When the second intermediate in the aqueous cleavage of the Si-Si bond of SiH(OSiH3)2-SiH3 (a cluster model of silicon's native oxide) by NH2O⁻ (3 further explicit waters, etchant at 1 mol/L, associative path; at this point: with the bond broken and a new group on the center) is calculated with ωB97M-V/SMD//B3LYP-D4, the intrinsic atomic orbital charge on the central Si is 1.69 e and the intrinsic atomic orbital charge on the leaving Si is -0.30 e.
We ran ωB97M-V/SMD//B3LYP-D4 on the second intermediate in the aqueous cleavage of the Si-H bond of SiH3-H by water (helped by NH3) (3 further explicit waters, etchant at 1 mol/L, associative path; at this point: with the bond broken and a new group on the center) and found that its intrinsic atomic orbital charge on the central Si is 1.02 e, its intrinsic atomic orbital charge on the leaving H is -0.50 e and its Si-O Wiberg bond order (new bond) is 0.78.
We ran ωB97M-V/SMD//B3LYP-D4 on the third transition state in the aqueous cleavage of the Si-Si bond of Si(OH)3-Si(OH)3 (a cluster model of silicon) by HF2⁻ (3 further explicit waters, etchant at 1 mol/L, associative path; at this point: H transfer) and found that its intrinsic atomic orbital charge on the central Si is 1.96 e and its intrinsic atomic orbital charge on the leaving Si is 1.14 e.
We ran ωB97M-V/SMD//B3LYP-D4 on the third intermediate in the aqueous cleavage of the Si-Si bond of SiF3-SiF3 (a cluster model of silicon) by HF2⁻ (3 further explicit waters, etchant at 1 mol/L, associative path; at this point: with the bond broken and a new group on the center) and found that its intrinsic atomic orbital charge on the central Si is 2.10 e and its intrinsic atomic orbital charge on the leaving Si is 1.05 e.
We ran ωB97M-V/SMD//B3LYP-D4 on the second intermediate in the aqueous cleavage of the Si-Ge bond of SiF3-Ge(SiH3)3 (a cluster model of SiGe) by water (3 further explicit waters, in pure water, associative path; at this point: with the bond broken and a new group on the center) and found that its intrinsic atomic orbital charge on the central Si is 2.13 e, its intrinsic atomic orbital charge on the leaving Ge is -0.58 e and its Si-O Wiberg bond order (new bond) is 0.84.
When the second intermediate in the aqueous cleavage of the Si-Ge bond of Si(GeH3)(OH)2-GeH3 (a cluster model of SiGe) by HF2⁻ (4 further explicit waters, etchant at 1 mol/L, associative path; at this point: with the bond broken and a new group on the center) is calculated with ωB97M-V/SMD//B3LYP-D4, the intrinsic atomic orbital charge on the central Si is 1.58 e, the intrinsic atomic orbital charge on the leaving Ge is -0.35 e and the Si-F Wiberg bond order (new bond) is 0.60.
When the second intermediate of Si-Si bond cleavage by OH⁻ in water, computed on the Si(SiH3)(OH)2-SiH3 cluster model of silicon (4 further explicit waters, etchant at 1 mol/L, associative path; at this point: with the bond broken and a new group on the center) is calculated with ωB97M-V/SMD//B3LYP-D4, the intrinsic atomic orbital charge on the central Si is 1.51 e and the intrinsic atomic orbital charge on the leaving Si is -0.27 e.
When the second intermediate in the aqueous cleavage of the Si-Si bond of SiF2-Si on an edge of a ten-atom cage cut from silicon and capped with H, as on a (100) face (a cluster model of silicon) by F⁻ with NH4⁺ (3 further explicit waters, etchant at 1 mol/L, its parts already together, associative path; at this point: with the bond broken and a new group on the center) is calculated with ωB97M-V/SMD//B3LYP-D4, the intrinsic atomic orbital charge on the central Si is 1.68 e and the intrinsic atomic orbital charge on the leaving Si is -0.43 e.